Simulation summary

Crystal  Symmetry  Method  Result
YScTa2O8  P2  DFT-r2SCAN  median photon energy of the optical transitions 8.559 eV; energy of mixing ΔE_mix (reference states: YTaO4 and ScTaO4, both in space group P2/c) 20.82 meV per atom
Cs3TlCd2Ti2O8  No. 81  r2SCAN50+SOC  median photon energy of the optical transitions 11.91 eV
Cs3KTe2Cl8I4  No. 115  TASK  median photon energy of the optical transitions 5.580 eV
Sr4SnPbS6  No. 5  B3PW91  median photon energy of the optical transitions 5.753 eV
RhBiS  No. 198  PBE0  median photon energy of the optical transitions 3.550 eV
CaSnGeP2  No. 160  rev-vdW-DF2  median photon energy of the optical transitions 2.578 eV; energy of mixing ΔE_mix (reference states: CaGe2P2 and CaSn2P2, both in space group R-3m) 3.396 meV per atom
AlGa7C6  No. 6  DFT-HSE06  median photon energy of the optical transitions 5.873 eV
Mo3SiGe5  C2  HSE03  median photon energy of the optical transitions 2.603 eV